With r²SCAN+rVV10, we obtain for the reaction O-H* + SiHCl3 → O-SiHCl2* + HCl (first ligand exchange) on OH-terminated amorphous SiO2 (4.1 OH/nm²) (slab model with a 1.45 nm² lateral cell) (remark: one patch of a glass that a learned potential made) a d(H–Cl) at the TS (bond formed) of 2.55 Å, a d(Si–O) at the TS (bond formed) of 1.87 Å, a d(H–O) at the TS (bond formed) of 1.41 Å, a R(O-H) in the transition-state geometry, shorter of the two bonds broken of 0.98 Å, a transition-state interatomic distance of the O–H bond broken in the reaction, larger of two values of 1.05 Å and a TS bond length of the Si–Cl bond that is cleaved of 2.29 Å. With r²SCAN+rVV10, we obtain for the reaction Si-H* + MoO2Cl2 → Si-MoO2Cl* + HCl (ligand exchange on a hydrogen-ended surface) on H-covered Si(100)-(2×1) at 1 ML (one H per dimer atom) (slab model with a 1.18 nm² lateral cell) a d(H–Cl) at the TS (bond formed) of 1.50 Å, a d(Mo–Si) at the TS (bond formed) of 2.70 Å, a TS bond length of the Si–H bond that is cleaved of 1.91 Å, a TS bond length of the Mo–Cl bond that is cleaved of 2.64 Å and a lower-bound estimate of the transition structure's imaginary frequency of 423 cm⁻¹.